Calculated properties

Q: What does DFT (PBEsol) give for ordered Mg0.75Zn0.25O (Cmmm) (-1.6% [010] uniaxial strain)?
A: The theoretical min. direct gap is 3.319 eV.

Q: What does DFT (PBE) give for L12 NiPt3 (Pm-3m) (-1.2% biaxial strain in the (110) plane)?
A: The magnetic moment is 0.00 Bohr magnetons per atom.

Task: estimate the MACE-MPA-0 (machine-learned potential) result for MgGeO2 (Cmc2_1) (remark: doubtful: it relaxed to a cell whose proportions differ from the given one's by over 8%).
Answer: volume 13.1 Å³ per atom

Q: What does MACE-MPA-0 (machine-learned potential) give for InBP2 (P-4m2)?
A: The polycrystalline shear modulus in the Voigt-Reuss-Hill approximation is 22.72 GPa, the Young's modulus E in the Hill approximation is 62.28 GPa, the elastic stiffness c11 is 121.9 GPa, the elastic stiffness c12 is 32.33 GPa, the elastic stiffness c13 is 75.72 GPa and the elastic stiffness c33 is 140.7 GPa.